Calculated properties

We ran r2SCAN meta-GGA on tetragonal ScZr2Bi (I-4) and found that its theoretical density is 7.44 g cm⁻³, its energy relative to the most stable decomposition products is 67 meV atom⁻¹, its E_coh is 4.81 eV per atom and its D(EF) is 0.84 per eV per atom.
We ran r2SCAN meta-GGA on triclinic Ra2Sb2O7 (P-1) and found that its theoretical density is 6.42 g cm⁻³, its energy relative to the most stable decomposition products is 162 meV atom⁻¹ and its E_coh is 4.58 eV per atom.
When chalcopyrite zinc silicon diarsenide is calculated with r²SCAN+D4, the theoretical density is 4.76 g cm⁻³ and the energy relative to the most stable decomposition products is -112 meV atom⁻¹. In experiments on ZnSiAs2 (I-42d), the density is 4.7 g/cm³ (chalcopyrite).
We ran r2SCAN meta-GGA on tetragonal Sc2InSn3 (I41/amd) and found that its theoretical density is 6.68 g cm⁻³, its energy relative to the most stable decomposition products is -5 meV atom⁻¹, its E_coh is 3.86 eV per atom and its D(EF) is 0.41 per eV per atom.
We ran r2SCAN meta-GGA on rhombohedral La2SeF4 (R-3m) and found that its theoretical density is 6.10 g cm⁻³, its energy relative to the most stable decomposition products is -16 meV atom⁻¹ and its E_coh is 6.01 eV per atom.
We ran r2SCAN meta-GGA on AgCu2AsS4 (Pmn21) and found that its theoretical density is 4.67 g cm⁻³, its energy relative to the most stable decomposition products is 21 meV atom⁻¹ and its E_coh is 3.41 eV per atom.
When WRu7 (P-6m2) is calculated with r2SCAN meta-GGA, the theoretical density is 13.43 g cm⁻³, the energy relative to the most stable decomposition products is -5 meV atom⁻¹, the E_coh is 6.54 eV per atom and the D(EF) is 0.76 per eV per atom.
We ran r2SCAN meta-GGA on Zr5AlSb3 (P63/mcm) and found that its theoretical density is 7.37 g cm⁻³, its energy relative to the most stable decomposition products is -11 meV atom⁻¹, its E_coh is 5.20 eV per atom and its D(EF) is 0.46 per eV per atom.
When orthorhombic Cd2ZnTe3 (Imm2) is calculated with r²SCAN+rVV10, the theoretical density is 5.77 g cm⁻³ and the E_coh is 2.49 eV per atom.
We ran r²SCAN+rVV10 on cubic cadmium pyrotantalate (Fd-3m) and found that its theoretical density is 8.34 g cm⁻³, its energy relative to the most stable decomposition products is -25 meV atom⁻¹ and its E_coh is 6.08 eV per atom.
When monoclinic Li2Cu2ZrSe4 (C2/m) is calculated with r²SCAN+rVV10, the theoretical density is 5.30 g cm⁻³, the energy relative to the most stable decomposition products is 27 meV atom⁻¹ and the E_coh is 4.19 eV per atom.
When SmBi2O4Cl (P4/mmm) is calculated with r2SCAN meta-GGA, the theoretical density is 8.07 g cm⁻³ and the energy relative to the most stable decomposition products is -91 meV atom⁻¹.
When rhombohedral Sc2MgO (R-3m) is calculated with r²SCAN+rVV10, the theoretical density is 3.16 g cm⁻³, the energy relative to the most stable decomposition products is 54 meV atom⁻¹, the E_coh is 4.88 eV per atom and the D(EF) is 0.63 per eV per atom.
When orthorhombic La2Pt3Ge (Pmm2) is calculated with r²SCAN+rVV10, the theoretical density is 11.60 g cm⁻³, the E_coh is 6.28 eV per atom and the D(EF) is 0.48 per eV per atom.
We ran r2SCAN meta-GGA on monoclinic Sr2Ir3O8 (C2/m) and found that its theoretical density is 8.02 g cm⁻³, its energy relative to the most stable decomposition products is 28 meV atom⁻¹ and its E_coh is 5.28 eV per atom.
When monoclinic HfNi3Ge2 (C2/m) (non-spin-polarized) is calculated with r2SCAN meta-GGA, the theoretical density is 10.11 g cm⁻³, the E_coh is 5.17 eV per atom and the D(EF) is 0.515 per eV per atom.
When tetragonal LaRuGe3 (I4mm) is calculated with r2SCAN meta-GGA, the theoretical density is 7.63 g cm⁻³, the energy relative to the most stable decomposition products is -41 meV atom⁻¹, the E_coh is 5.03 eV per atom and the D(EF) is 0.39 per eV per atom.
We ran r2SCAN meta-GGA on triclinic ScTi9N9 (P-1) and found that its theoretical density is 5.19 g cm⁻³, its energy relative to the most stable decomposition products is 18 meV atom⁻¹, its E_coh is 6.60 eV per atom and its D(EF) is 0.40 per eV per atom.
When ErCuSb2 (P4/nmm) is calculated with r²SCAN+rVV10, the theoretical density is 8.96 g cm⁻³, the energy relative to the most stable decomposition products is 5 meV atom⁻¹ and the D(EF) is 0.28 per eV per atom.
We ran PBE0 on Zr8TaSi7O32 (I-4) and found that its theoretical density is 5.61 g cm⁻³ and its energy relative to the most stable decomposition products is 104 meV atom⁻¹.
When NaEuOsH6 (F-43m) is calculated with r2SCAN meta-GGA, the theoretical density is 6.53 g cm⁻³, the energy relative to the most stable decomposition products is 44 meV atom⁻¹, the E_coh is 3.26 eV per atom and the D(EF) is 0.53 per eV per atom.
When monoclinic TiTa8W2 (C2/m) is calculated with r2SCAN meta-GGA, the theoretical density is 16.06 g cm⁻³, the energy relative to the most stable decomposition products is 23 meV atom⁻¹, the E_coh is 7.69 eV per atom and the D(EF) is 1.03 per eV per atom.
We ran r2SCAN meta-GGA on hexagonal ZrMoN2 (P63/mmc) (non-spin-polarized) and found that its theoretical density is 8.13 g cm⁻³, its E_coh is 6.24 eV per atom and its D(EF) is 0.237 per eV per atom.
When trigonal Ti6Sn2N (P-3m1) is calculated with r2SCAN meta-GGA, the theoretical density is 6.15 g cm⁻³, the energy relative to the most stable decomposition products is -16 meV atom⁻¹, the E_coh is 5.15 eV per atom and the D(EF) is 0.66 per eV per atom.